Simulation summary

crystal, theory, "d_TS(Ti-O), breaking bond [Å]", "rigid-slab imaginary frequency at the first-order saddle point, given as a positive number [cm-1]", q_Bader(ads) at the TS [e], zero-point energy correction to the forward activation energy [eV]
reaction Ti(CH3CH(CH3)O)* → Ti* + CH3CH(CH3)O* on Si/Ti-terminated C54-TiSi2(131) (axes a < b < c), rev-vdW-DF2, 3.16, 20, 0.38, -0.01